Calculated properties

| Crystal | Symmetry | Case | Functional | Remark | Solution enthalpy referenced to the pure solute element [eV] |
|---|---|---|---|---|---|
| monoclinic Al$_8$Mo$_3$ | #12 | dilute-limit Y incorporation | r²SCAN | it replaces Al; with a chemical potential of -0.44 eV for the replaced atom | 1.18 |
| cubic VTi$_7$N$_8$ | #225 | dilute-limit Te incorporation | r²SCAN | it replaces Ti; with a chemical potential of -2.86 eV for the replaced atom | 7.12 |
| SrPdSn3 | I4mm | dilute Cu solute | r²SCAN | it replaces Pd; with a chemical potential of -1.14 eV for the replaced atom | 0.09 |
| cubic W$_7$Ta | #229 | dilute-limit Ba incorporation | r²SCAN | it replaces W; with a chemical potential of 0.0 eV for the replaced atom | 7.39 |